formula  system  method  remark  stable charge with the Fermi level at the VBM of In0.5Ga0.5As [e]  stable charge with the Fermi level at the CBM of In0.5Ga0.5As [e]
O on As's site near the interface of Al2O3 on As-terminated In0.5Ga0.5As(001)  4.4 Å into the In0.5Ga0.5As from interface 1, the upper As-terminated (001) face of In0.5Ga0.5As against Al2O3, at a site bonded to 2 Ga + 2 In  TASK  one site in one model; shallow levels aren't counted; includes a wider rearrangement of the stack  1  -1